{"compound": "InP", "space_group": "F-43m", "system": "in compression along [110], other stresses relaxed", "method": "r2SCAN", "remark": "past the first instability in r2SCAN", "strain energy at 14% compressive strain [meV atom⁻¹]": 182.8, "strain energy at 16% compressive strain [meV atom⁻¹]": 247.3, "strain energy at 18% compressive strain [meV atom⁻¹]": 323.4, "strain energy at 19% compressive strain [meV atom⁻¹]": 367.0, "strain energy at 20% compressive strain [meV atom⁻¹]": 407.0, "strain energy at 20.5% compressive strain [meV atom⁻¹]": 427.4}
{"compound": "GaN", "space_group": "P63mc", "system": "wurtzite structure, in shear on (10-10) along [-12-10], other stresses relaxed", "method": "r2SCAN", "stored elastic energy under 21% shear deformation [meV atom⁻¹]": 161.3, "stored elastic energy under 24.5% shear deformation [meV atom⁻¹]": 211.1, "stored elastic energy under 28% shear deformation [meV atom⁻¹]": 263.0, "stored elastic energy under 31.5% shear deformation [meV atom⁻¹]": 314.7}
{"compound": "TaN", "space_group": "Fm-3m", "system": "in shear on (001) along [110], other stresses relaxed", "method": "r2SCAN", "remark": "in r2SCAN the structure is unstable, or nearly so, even before it's strained", "stored elastic energy under 1.4% shear deformation [meV atom⁻¹]": 0.3, "stored elastic energy under 3.5% shear deformation [meV atom⁻¹]": 1.9, "stored elastic energy under 7% shear deformation [meV atom⁻¹]": 8.2, "stored elastic energy under 10.5% shear deformation [meV atom⁻¹]": 19.4, "stored elastic energy under 14% shear deformation [meV atom⁻¹]": 34.2, "stored elastic energy under 15.8% shear deformation [meV atom⁻¹]": 42.7}
{"compound": "WSi2", "space_group": "I4/mmm", "system": "C11b structure, in shear on (001) along [100], other stresses relaxed", "method": "r2SCAN", "stored elastic energy under 21% shear deformation [meV atom⁻¹]": 374.6}
{"compound": "Si", "space_group": "Fd-3m", "system": "in shear on (001) along [110], other stresses relaxed", "method": "r2SCAN", "stored elastic energy under 21% shear deformation [meV atom⁻¹]": 215.0, "stored elastic energy under 24.5% shear deformation [meV atom⁻¹]": 284.5, "stored elastic energy under 28% shear deformation [meV atom⁻¹]": 358.7, "stored elastic energy under 29.8% shear deformation [meV atom⁻¹]": 396.0, "stored elastic energy under 31.5% shear deformation [meV atom⁻¹]": 432.7}
{"compound": "SiO2", "space_group": "P3121", "system": "α-quartz structure, in tension along [2-1-10], other stresses relaxed", "method": "r2SCAN", "stored elastic energy at 30% elongation [meV atom⁻¹]": 406.4, "stored elastic energy at 32.5% elongation [meV atom⁻¹]": 479.3}
{"compound": "HfO2", "space_group": "P21/c", "system": "baddeleyite structure, axes a < b < c, β = 100°, in tension along [001], other stresses relaxed", "method": "r2SCAN", "stored elastic energy at 1% elongation [meV atom⁻¹]": 0.7, "stored elastic energy at 2.5% elongation [meV atom⁻¹]": 4.8, "stored elastic energy at 5% elongation [meV atom⁻¹]": 21.0, "stored elastic energy at 6.2% elongation [meV atom⁻¹]": 33.1, "stored elastic energy at 7.2% elongation [meV atom⁻¹]": 44.3, "stored elastic energy at 7.5% elongation [meV atom⁻¹]": 47.3}
{"compound": "Ru", "space_group": "P63/mmc", "system": "in compression along [0001], other stresses relaxed", "method": "r2SCAN", "strain energy at 0.8% compressive strain [meV atom⁻¹]": 1.7, "strain energy at 2% compressive strain [meV atom⁻¹]": 10.5, "strain energy at 4% compressive strain [meV atom⁻¹]": 43.4, "strain energy at 6% compressive strain [meV atom⁻¹]": 100.4, "strain energy at 8% compressive strain [meV atom⁻¹]": 181.5, "strain energy at 10% compressive strain [meV atom⁻¹]": 285.3}